Simulation summary

Formula & Space group & Case & Theory & Result \\
\hline
HInO$_{2}$ & Pnnm & on the lattice of HGaO2 & r2SCAN & lowest optical phonon at the zone centre (negative if imaginary) 33.59 cm⁻¹; mean electronic relative permittivity 3.603; long-wavelength refractive index (mean over directions) 1.898 \\
PtNiTe$_{2}$ & P-3m1 & - & PET-OMat-S (machine-learned potential) & lowest optical phonon at the zone centre (negative if imaginary) 52.17 cm⁻¹ \\